First-principles data

compound  symmetry  theory  result
MoSi2-type Hf₂Cu  -  r2SCAN+rVV10  bulk modulus 130 GPa
(11-20)-oriented rhombohedral CdIn₄P₄Se surface  R3m  r2SCAN+rVV10  surface energy 0.8 J/m2
triclinic KSbP₂S₆  P1  DD-r2SCANH with spin-orbit coupling  excess of the least direct gap over the band gap by DD-r2SCANH 0.19 eV
orthorhombic Li₄Bi₃  Pmmm  vdW-DF3-opt2  volume 22 Å³/atom
(213)-oriented tetragonal PbSe₂ surface  I4/mcm  r2SCAN+rVV10  surface energy 0.5 J/m2
tetragonal ReAl₂Si  P4₂/mnm  DFT-r2SCAN  energy of formation -0.2 eV/atom
TaSb3O8  P-1  DFT-HSE06  theoretical least direct gap 3.93 eV
monoclinic AlS  P2/m  DFT-r2SCAN  volume 24 Å³/atom